crystal	system	method	remark	log10 of the uptake rate on Mo(110) over that on SiO2 (150 °C)	log10 of the uptake rate on Mo(110) over that on SiO2 (250 °C)
bare Mo(110) versus amorphous SiO2 with 4.1 OH per nm²	initial uptake of tricarbonyl(cycloheptatriene)molybdenum after the inhibitor (dimethylamino)trimethylsilane (100 Pa; a full layer wherever it stays), precursor at 10 Pa	transition-state theory on rev-vdW-DF2//r²SCAN+rVV10 (no better than guessing on published processes)	this method missed its lab check on sticking probabilities; first steps on ideal surfaces, not a film's selectivity; one patch of a glass that a learned potential made; the slab has a lower form; this approach missed its lab check on selectivity; uptake on Mo(110) is rough; uptake on SiO2 is rough	18.3	14.3